DFT results

We ran r2SCAN+rVV10 on rescaled r2SCAN geometries on Br trapped at a vacancy of Si in VSi2 [P6222] (Br next to 5 V and 9 Si) (remark: not checked against measurements; the lowest interstitial has a host atom off its site, which may take a high barrier to reach; in the undisturbed crystal it would dissolve less, bind to vacancies much more strongly and perhaps move faster) and found that its interstitial Br–vacancy binding energy without zero-point correction (positive = attractive) is 6.87 eV and its E$_{b}$(Br–vacancy) for interstitial Br (positive = bound, incl. r²SCAN ZPE) is 6.87 eV.